PBE0-D3(BJ) gives the gas-phase reaction Sn(OiPr)2 → Sn(OH)(OiPr) + propene (remark: not checked against measurements) an enthalpy of activation at 298 K (one step) of 247.9 kJ mol⁻¹ and an activation entropy ΔS‡ at T = 298 K and p = 1 bar for a single step of 14 J/(mol K).

RPBE//rev-vdW-DF2 predicts that the surface step NiCl* + H* → Ni* + HCl* on a Ni(111) surface (remark: probably too high; only an estimate, as no saddle converged; the top lies below the separated reactants or products) has an E_act vs. separately adsorbed reactants of 1.32 eV.